DFT results

amorphous indium-gallium oxide (1:1 In:Ga), H atom (of a hydroxyl; nearest O at 0.976 and 2.20 Å; its O has In at 2.16 Å (which has 5 O), In at 2.36 Å (6 O)) at interstitial H (charge +1; as a hydroxyl; nearest metals In at 2.6 Å, In at 2.6 Å, In at 3.0 Å, In at 3.4 Å and In at 3.4 Å); LAK on r2SCAN geometries (remark: such values missed their lab check, which had only other elements; a learned potential made the glass); quadrupole coupling C_Q of ²H 0.271 MHz; field-gradient asymmetry η 0.06
amorphous mixed oxide of indium, gallium and zinc in the atomic proportions 1:2:1, H atom (neighbours Ga at 1.54 Å (which has 3 O); nearest O at 2.73 and 2.85 Å) at interstitial H (charge -1; as H on metal; nearest metals Ga at 1.5 Å, Ga at 2.6 Å, Ga at 2.8 Å, Ga at 3.4 Å and Zn at 3.4 Å); r2SCAN (remark: such values missed their lab check, which had only other elements; a learned potential made the glass; usually not the lowest form at this charge; includes a lasting rearrangement of the glass); quadrupole coupling C_Q of ²H 0.082 MHz; field-gradient asymmetry η 0.03
amorphous indium-zinc oxide (1:1 In:Zn), H atom (neighbours Zn at 1.64 Å (which has 3 O), In at 1.93 Å (5 O), Zn at 2.19 Å (4 O); nearest O at 2.57 and 2.62 Å) at interstitial H (charge -1; as H on metal; nearest metals Zn at 1.6 Å, In at 1.9 Å, Zn at 2.2 Å, In at 3.2 Å and In at 3.2 Å); r2SCAN (remark: such values missed their lab check, which had only other elements; a learned potential made the glass; usually not the lowest form at this charge); quadrupole coupling C_Q of ²H 0.051 MHz; field-gradient asymmetry η 0.80
amorphous In-Ga-Zn oxide (In:Ga:Zn = 5:1:6), H atom (neighbours Zn at 1.87 Å (which has 3 O), In at 2.00 Å (5 O); nearest O at 2.38 and 2.55 Å) at an O vacancy with one H 2.1 Å away (charge -1; as H on metal; the missing O was bonded to 2 In and 2 Zn; the metals nearest to the vacant site are In at 1.4 Å, Zn at 2.2 Å, Zn at 2.6 Å, Zn at 2.7 Å and In at 2.7 Å); r2SCAN (remark: such values missed their lab check, which had only other elements; a learned potential made the glass; the structure isn't a minimum in HSE06; it may ionize in a larger cell; metals trap two of the electrons, and in HSE06 such forms are almost never as stable as charge +1); quadrupole coupling C_Q of ²H 0.038 MHz; field-gradient asymmetry η 0.11
amorphous In-Zn oxide (In:Zn = 1:3), H atom (neighbours Zn at 1.67 Å (which has 3 O), In at 2.00 Å (3 O); nearest O at 2.41 and 2.56 Å) at an O vacancy holding one H (charge -1; as H on metal; the missing O was bonded to 3 In and 1 Zn; nearest metals In at 1.6 Å, In at 2.0 Å, Zn at 2.3 Å, In at 2.7 Å and In at 3.6 Å); r2SCAN (remark: such values missed their lab check, which had only other elements; a learned potential made the glass; it may ionize in a larger cell; metals trap two of the electrons, and in HSE06 such forms are almost never as stable as charge +1); quadrupole coupling C_Q of ²H 0.056 MHz; field-gradient asymmetry η 0.31
amorphous mixed oxide of indium, gallium and zinc in the atomic proportions 1:4:1, H atom (of a hydroxyl; nearest O at 0.990 and 1.65 Å; its O has Ga at 1.97 Å (which has 5 O), Ga at 2.08 Å (5 O), Ga at 2.11 Å (5 O)) at interstitial H (charge -1; as a hydroxyl; nearest metals Ga at 2.3 Å, Ga at 2.5 Å, Ga at 2.5 Å, Ga at 2.6 Å and Ga at 2.7 Å); LAK on r2SCAN geometries (remark: such values missed their lab check, which had only other elements; a learned potential made the glass; it may ionize in a larger cell; metals trap two of the electrons, and in HSE06 such forms are almost never as stable as charge +1); quadrupole coupling C_Q of ²H 0.204 MHz; field-gradient asymmetry η 0.09
non-crystalline InGaZnO$_{4}$ formed by cooling at 3 kelvin per picosecond, H atom (neighbours Ga at 1.70 Å (which has 3 O), Zn at 1.79 Å (3 O), In at 2.41 Å (5 O); nearest O at 2.76 and 2.84 Å) at an O vacancy holding one H (charge +1; as H on metal; the missing O was bonded to 1 In, 1 Ga and 1 Zn; nearest metals Ga at 1.9 Å, Zn at 1.9 Å, In at 2.2 Å, Ga at 3.5 Å and Ga at 3.5 Å); r2SCAN (remark: such values missed their lab check, which had only other elements; a learned potential made the glass); quadrupole coupling C_Q of ²H 0.056 MHz; field-gradient asymmetry η 0.58
amorphous In-Zn oxide (In:Zn = 5:1), H atom (of a hydroxyl; nearest O at 0.988 and 1.88 Å; its O has In at 2.23 Å (which has 5 O), In at 2.23 Å (5 O), In at 2.27 Å (6 O)) at interstitial H (charge +1; as a hydroxyl; nearest metals In at 2.6 Å, In at 2.8 Å, In at 2.9 Å, In at 2.9 Å and In at 3.1 Å); HSE06 on r2SCAN geometries (remark: such values missed their lab check, which had only other elements; a learned potential made the glass); quadrupole coupling C_Q of ²H 0.228 MHz; field-gradient asymmetry η 0.02
amorphous indium-gallium oxide (2:1 In:Ga), H atom (of a hydroxyl; nearest O at 0.968 and 2.29 Å; its O has In at 2.18 Å (which has 5 O), In at 2.18 Å (6 O)) at interstitial H (charge -1; as a hydroxyl; nearest metals In at 2.5 Å, In at 2.6 Å, In at 2.7 Å, Ga at 2.8 Å and Ga at 3.1 Å); LAK on r2SCAN geometries (remark: such values missed their lab check, which had only other elements; a learned potential made the glass; metals trap two of the electrons, and in HSE06 such forms are almost never as stable as charge +1; includes a lasting rearrangement of the glass); quadrupole coupling C_Q of ²H 0.297 MHz; field-gradient asymmetry η 0.08
amorphous indium-gallium oxide (1:2 In:Ga), H atom (of a hydroxyl; nearest O at 0.987 and 1.59 Å; its O has Ga at 2.00 Å (which has 5 O), Ga at 2.14 Å (6 O), In at 2.32 Å (5 O)) at interstitial H (charge -1; as a hydroxyl; nearest metals Ga at 2.5 Å, Ga at 2.5 Å, Ga at 2.5 Å, Ga at 2.6 Å and In at 2.8 Å); LAK on r2SCAN geometries (remark: such values missed their lab check, which had only other elements; a learned potential made the glass; metals trap two of the electrons, and in HSE06 such forms are almost never as stable as charge +1; includes a lasting rearrangement of the glass); quadrupole coupling C_Q of ²H 0.214 MHz; field-gradient asymmetry η 0.03
amorphous mixed oxide of indium, gallium and zinc in the atomic proportions 2:3:1, H atom (of a hydroxyl; nearest O at 0.988 and 1.89 Å; its O has Ga at 1.88 Å (which has 4 O), In at 2.15 Å (6 O)) at interstitial H (charge +1; as a hydroxyl; nearest metals Ga at 2.4 Å, In at 2.5 Å, Ga at 2.5 Å, Ga at 2.8 Å and Ga at 3.0 Å); HSE06 on r2SCAN geometries (remark: such values missed their lab check, which had only other elements; a learned potential made the glass; includes a lasting rearrangement of the glass); quadrupole coupling C_Q of ²H 0.224 MHz; field-gradient asymmetry η 0.07
amorphous In-Ga-Zn oxide (In:Ga:Zn = 2:1:2), H atom (neighbours In at 1.83 Å (which has 5 O), In at 2.22 Å (5 O); nearest O at 2.49 and 2.52 Å) at interstitial H (charge -1; as H on metal; nearest metals In at 1.8 Å, In at 2.2 Å, Ga at 2.7 Å, Zn at 2.8 Å and Ga at 2.9 Å); HSE06 on r2SCAN geometries (remark: such values missed their lab check, which had only other elements; a learned potential made the glass; usually not the lowest form at this charge); quadrupole coupling C_Q of ²H 0.044 MHz; field-gradient asymmetry η 0.29
amorphous mixed oxide of indium, gallium and zinc in the atomic proportions 4:1:1, H atom (of a hydroxyl; nearest O at 0.972 and 2.04 Å; its O has In at 2.09 Å (which has 5 O), In at 2.28 Å (6 O), In at 2.41 Å (6 O)) at interstitial H (charge +1; as a hydroxyl; nearest metals In at 2.5 Å, In at 2.5 Å, In at 2.8 Å, In at 3.0 Å and In at 3.3 Å); LAK on r2SCAN geometries (remark: such values missed their lab check, which had only other elements; a learned potential made the glass); quadrupole coupling C_Q of ²H 0.281 MHz; field-gradient asymmetry η 0.04
amorphous In-Ga-Zn oxide (In:Ga:Zn = 1:1:4), H atom (of a hydroxyl; nearest O at 0.986 and 1.82 Å; its O has Ga at 1.87 Å (which has 4 O), Zn at 2.10 Å (4 O), Zn at 2.25 Å (4 O)) at interstitial H (charge -1; as a hydroxyl; nearest metals Ga at 2.4 Å, Ga at 2.6 Å, Ga at 2.6 Å, Zn at 2.7 Å and Zn at 2.8 Å); LAK on r2SCAN geometries (remark: such values missed their lab check, which had only other elements; a learned potential made the glass; it may ionize in a larger cell; metals trap two of the electrons, and in HSE06 such forms are almost never as stable as charge +1; includes a lasting rearrangement of the glass); quadrupole coupling C_Q of ²H 0.225 MHz; field-gradient asymmetry η 0.08
amorphous indium-zinc oxide (2:1 In:Zn), H atom (neighbours In at 1.79 Å (which has 4 O), In at 2.20 Å (5 O); nearest O at 2.77 and 2.83 Å) at an O vacancy holding one H (charge +1; as H on metal; the missing O was bonded to 4 In; nearest metals In at 2.1 Å, In at 2.2 Å, In at 2.4 Å, In at 2.8 Å and Zn at 3.7 Å); HSE06 on r2SCAN geometries (remark: such values missed their lab check, which had only other elements; a learned potential made the glass; the structure isn't a minimum in HSE06); quadrupole coupling C_Q of ²H 0.066 MHz; field-gradient asymmetry η 0.09
amorphous mixed oxide of indium, gallium and zinc in the atomic proportions 2:1:1, H atom (neighbours In at 1.81 Å (which has 4 O), In at 1.94 Å (5 O); nearest O at 2.61 and 2.69 Å) at an O vacancy holding one H (charge +1; as H on metal; the missing O was bonded to 3 In; nearest metals In at 1.9 Å, In at 2.1 Å, In at 2.3 Å, In at 3.1 Å and Ga at 3.3 Å); LAK on r2SCAN geometries (remark: such values missed their lab check, which had only other elements; a learned potential made the glass); quadrupole coupling C_Q of ²H 0.061 MHz; field-gradient asymmetry η 0.29
amorphous mixed oxide of indium, gallium and zinc in the atomic proportions 3:1:1, H atom (of a hydroxyl; nearest O at 0.990 and 1.84 Å; its O has Zn at 2.02 Å (which has 4 O), In at 2.19 Å (6 O), In at 2.35 Å (6 O)) at interstitial H (charge +1; as a hydroxyl; nearest metals Zn at 2.3 Å, In at 2.6 Å, In at 2.6 Å, In at 2.6 Å and In at 3.0 Å); HSE06 on r2SCAN geometries (remark: such values missed their lab check, which had only other elements; a learned potential made the glass; the structure isn't a minimum in HSE06; includes a lasting rearrangement of the glass); quadrupole coupling C_Q of ²H 0.224 MHz; field-gradient asymmetry η 0.08
amorphous gallium-zinc oxide (2:1 Ga:Zn), H atom (of a hydroxyl; nearest O at 0.973 and 2.07 Å; its O has Ga at 1.88 Å (which has 4 O), Ga at 1.93 Å (5 O)) at interstitial H (charge +1; as a hydroxyl; nearest metals Ga at 2.5 Å, Ga at 2.6 Å, Ga at 2.7 Å, Zn at 2.9 Å and Ga at 2.9 Å); r2SCAN (remark: such values missed their lab check, which had only other elements; a learned potential made the glass; includes a lasting rearrangement of the glass); quadrupole coupling C_Q of ²H 0.269 MHz; field-gradient asymmetry η 0.08
amorphous mixed oxide of indium, gallium and zinc in the atomic proportions 3:2:1, H atom (of a hydroxyl; nearest O at 0.998 and 1.69 Å; its O has Ga at 1.92 Å (which has 4 O), In at 2.17 Å (6 O), In at 2.46 Å (6 O)) at interstitial H (charge +1; as a hydroxyl; nearest metals Ga at 2.5 Å, In at 2.6 Å, Ga at 2.6 Å, In at 2.7 Å and In at 2.8 Å); LAK on r2SCAN geometries (remark: such values missed their lab check, which had only other elements; a learned potential made the glass); quadrupole coupling C_Q of ²H 0.192 MHz; field-gradient asymmetry η 0.04
amorphous gallium-zinc oxide (1:5 Ga:Zn), H atom (of a hydroxyl; nearest O at 1.012 and 1.54 Å; its O has Ga at 1.85 Å (which has 4 O), Zn at 1.93 Å (4 O)) at interstitial H (charge -1; as a hydroxyl; nearest metals Ga at 2.2 Å, Ga at 2.5 Å, Zn at 2.6 Å, Zn at 2.6 Å and Zn at 2.9 Å); r2SCAN (remark: such values missed their lab check, which had only other elements; a learned potential made the glass; it may ionize in a larger cell; metals trap two of the electrons, and in HSE06 such forms are almost never as stable as charge +1); quadrupole coupling C_Q of ²H 0.167 MHz; field-gradient asymmetry η 0.10
amorphous indium-zinc oxide (1:5 In:Zn), H atom (of a hydroxyl; nearest O at 0.977 and 2.07 Å; its O has Zn at 2.04 Å (which has 4 O), Zn at 2.06 Å (4 O), Zn at 2.09 Å (4 O)) at interstitial H (charge -1; as a hydroxyl; nearest metals Zn at 2.4 Å, Zn at 2.4 Å, Zn at 2.5 Å, Zn at 2.6 Å and Zn at 2.6 Å); r2SCAN (remark: such values missed their lab check, which had only other elements; a learned potential made the glass; it may ionize in a larger cell; metals trap two of the electrons, and in HSE06 such forms are almost never as stable as charge +1; includes a lasting rearrangement of the glass); quadrupole coupling C_Q of ²H 0.259 MHz; field-gradient asymmetry η 0.01
amorphous gallium-zinc oxide (1:2 Ga:Zn), H atom (neighbours Ga at 1.65 Å (which has 3 O), Zn at 1.95 Å (3 O); nearest O at 2.82 and 2.83 Å) at an O vacancy holding two H (charge +2; as one H on metal and a hydroxyl; the missing O was bonded to 1 Ga and 3 Zn; nearest metals Ga at 1.7 Å, Zn at 2.1 Å, Zn at 2.3 Å, Zn at 2.9 Å and Ga at 3.4 Å); HSE06 on r2SCAN geometries (remark: such values missed their lab check, which had only other elements; a learned potential made the glass); quadrupole coupling C_Q of ²H 0.063 MHz; field-gradient asymmetry η 0.25
In$_{2}$O$_{3}$ (amorphous), H atom (neighbours In at 1.94 Å (which has 5 O), In at 2.08 Å (5 O); nearest O at 2.66 and 2.67 Å) at interstitial H (charge -1; as H on metal; nearest metals In at 1.9 Å, In at 2.1 Å, In at 2.9 Å, In at 3.3 Å and In at 3.4 Å); HSE06 on r2SCAN geometries (remark: such values missed their lab check, which had only other elements; a learned potential made the glass; usually not the lowest form at this charge); quadrupole coupling C_Q of ²H 0.052 MHz; field-gradient asymmetry η 0.09
amorphous gallium-zinc oxide (1:1 Ga:Zn), H atom (neighbours Zn at 1.64 Å (which has 3 O), Zn at 1.66 Å (3 O); nearest O at 2.47 and 2.57 Å) at an O vacancy with one H 4.0 Å away (charge -1; as H on metal; the missing O was bonded to 2 Ga and 2 Zn; the metals nearest to the vacant site are Ga at 1.3 Å, Zn at 1.8 Å, Zn at 2.1 Å, Zn at 3.2 Å and Zn at 3.4 Å); r2SCAN (remark: such values missed their lab check, which had only other elements; a learned potential made the glass; metals trap two of the electrons); quadrupole coupling C_Q of ²H 0.072 MHz; field-gradient asymmetry η 0.36
amorphous mixed oxide of indium, gallium and zinc in the atomic proportions 4:2:3, H atom (neighbours Zn at 1.58 Å (which has 3 O), Ga at 1.76 Å (4 O); nearest O at 2.35 and 2.44 Å) at an O vacancy with one H 3.7 Å away (charge -1; as H on metal; the missing O was bonded to 1 In, 1 Ga and 2 Zn; the metals nearest to the vacant site are Zn at 1.6 Å, In at 2.0 Å, In at 2.2 Å, Zn at 2.3 Å and Ga at 3.0 Å); r2SCAN (remark: such values missed their lab check, which had only other elements; a learned potential made the glass; it may ionize in a larger cell; metals trap two of the electrons, and in HSE06 such forms are almost never as stable as charge +1); quadrupole coupling C_Q of ²H 0.088 MHz; field-gradient asymmetry η 0.20
amorphous gallium-zinc oxide (5:1 Ga:Zn), H atom (of a hydroxyl; nearest O at 0.974 and 1.92 Å; its O has Ga at 1.99 Å (which has 5 O), Zn at 2.09 Å (5 O)) at interstitial H (charge -1; as a hydroxyl; nearest metals Ga at 2.5 Å, Ga at 2.5 Å, Ga at 2.5 Å, Zn at 2.6 Å and Ga at 3.2 Å); r2SCAN (remark: such values missed their lab check, which had only other elements; a learned potential made the glass; metals trap two of the electrons); quadrupole coupling C_Q of ²H 0.265 MHz; field-gradient asymmetry η 0.02
amorphous In-Ga oxide (In:Ga = 1:5), H atom (of a hydroxyl; nearest O at 0.967 and 2.29 Å; its O has Ga at 1.99 Å (which has 5 O), Ga at 2.18 Å (6 O), In at 2.25 Å (6 O)) at interstitial H (charge -1; as a hydroxyl; nearest metals Ga at 2.4 Å, Ga at 2.7 Å, In at 2.7 Å, Ga at 2.8 Å and In at 3.2 Å); r2SCAN (remark: such values missed their lab check, which had only other elements; a learned potential made the glass; it may ionize in a larger cell; metals trap two of the electrons, and in HSE06 such forms are almost never as stable as charge +1); quadrupole coupling C_Q of ²H 0.299 MHz; field-gradient asymmetry η 0.03
amorphous mixed oxide of indium, gallium and zinc in the atomic proportions 1:1:2, H atom (of a hydroxyl; nearest O at 0.987 and 1.99 Å; its O has Zn at 2.01 Å (which has 4 O), Zn at 2.02 Å (4 O), Zn at 2.03 Å (3 O)) at interstitial H (charge -1; as a hydroxyl; nearest metals Zn at 2.4 Å, Zn at 2.4 Å, Zn at 2.5 Å, Zn at 2.8 Å and In at 2.9 Å); LAK on r2SCAN geometries (remark: such values missed their lab check, which had only other elements; a learned potential made the glass; it may ionize in a larger cell; metals trap two of the electrons, and in HSE06 such forms are almost never as stable as charge +1; includes a lasting rearrangement of the glass); quadrupole coupling C_Q of ²H 0.232 MHz; field-gradient asymmetry η 0.03
amorphous indium-zinc oxide (1:2 In:Zn), H atom (of a hydroxyl; nearest O at 0.970 and 2.68 Å; its O has Zn at 2.00 Å (which has 4 O), Zn at 2.03 Å (4 O), Zn at 2.13 Å (4 O)) at interstitial H (charge -1; as a hydroxyl; nearest metals Zn at 2.3 Å, In at 2.4 Å, Zn at 2.5 Å, Zn at 2.6 Å and In at 3.1 Å); r2SCAN (remark: such values missed their lab check, which had only other elements; a learned potential made the glass; it may ionize in a larger cell; metals trap two of the electrons, and in HSE06 such forms are almost never as stable as charge +1; includes a lasting rearrangement of the glass); quadrupole coupling C_Q of ²H 0.289 MHz; field-gradient asymmetry η 0.03
amorphous mixed oxide of indium, gallium and zinc in the atomic proportions 1:3:2, H atom (neighbours Ga at 1.57 Å (which has 3 O), Zn at 1.93 Å (4 O); nearest O at 2.50 and 2.62 Å; H at 2.03 Å) at an O vacancy holding two H (charge 0; as two H on metals; the missing O was bonded to 2 Ga and 2 Zn; nearest metals Zn at 1.9 Å, Ga at 2.0 Å, Ga at 2.1 Å, Zn at 2.4 Å and Zn at 3.4 Å); r2SCAN (remark: such values missed their lab check, which had only other elements; a learned potential made the glass); quadrupole coupling C_Q of ²H 0.087 MHz; field-gradient asymmetry η 0.09
amorphous mixed oxide of indium, gallium and zinc in the atomic proportions 2:1:3, H atom (of a hydroxyl; nearest O at 1.011 and 1.63 Å; its O has Ga at 1.95 Å (which has 5 O), In at 2.15 Å (6 O)) at interstitial H (charge -1; as a hydroxyl; nearest metals Ga at 2.3 Å, In at 2.7 Å, Zn at 2.7 Å, In at 2.9 Å and In at 3.0 Å); r2SCAN (remark: such values missed their lab check, which had only other elements; a learned potential made the glass; the structure isn't a minimum in HSE06; it may ionize in a larger cell; metals trap two of the electrons, and in HSE06 such forms are almost never as stable as charge +1); quadrupole coupling C_Q of ²H 0.168 MHz; field-gradient asymmetry η 0.12